Simulation summary

DFT-r2SCAN predicts that AgZn₃(CO₃)₄ (#5) has a square root of the a-axis mean-square displacement of C at 298 K of 0.080 Å, a r.m.s. amplitude of vibration of carbon parallel to the b axis at 298 K of 0.078 Å, a square root of the c-axis mean-square displacement (MSD) of C at 298 K of 0.077 Å, a square root of the a-axis mean-square displacement of O at 298 K of 0.101 Å, a r.m.s. amplitude of vibration of oxygen parallel to the b axis at 298 K of 0.092 Å and a square root of the c-axis mean-square displacement (MSD) of O at 298 K of 0.094 Å.
DFT-r2SCAN predicts that Li₆CuB₄O₁₀ (#2) has a square root of the a-axis mean-square displacement of Li at 298 K of 0.122 Å, a r.m.s. amplitude of vibration of lithium parallel to the b axis at 298 K of 0.115 Å, a square root of the c-axis mean-square displacement (MSD) of Li at 298 K of 0.109 Å, a square root of the a-axis mean-square displacement of Cu at 298 K of 0.109 Å, a r.m.s. amplitude of vibration of copper parallel to the b axis at 298 K of 0.089 Å and a square root of the c-axis mean-square displacement (MSD) of Cu at 298 K of 0.072 Å.